HISS predicts that the (1 0 0) surface of monoclinic Ru3Co3Ni2Al4 (P2/m) (6.1-Å-thick slab) has a calculated VBM–CBM gap of 0.00 eV. DFT (r2SCAN) predicts that a neutral Ge vacancy (site 8 of 12) in Ge6C (R3m) (42-atom cell) has a density of states N(E) averaged over approximately EF ± 0.4 eV of 0.174 states/eV per atom. N12 gives the (10-10) surface of Zr3MnAl3Si2 (P-62m) (22.7 Å film) a density of states N(E) averaged over approximately EF ± 0.2 eV of 0.495 states/eV per atom. DFT-PBEsol gives cubic TiPdGe (F-43m) a calculated maximum gap around the Fermi energy of 0.701 eV and a calculated energy gap between occupied and unoccupied states of 0.701 eV.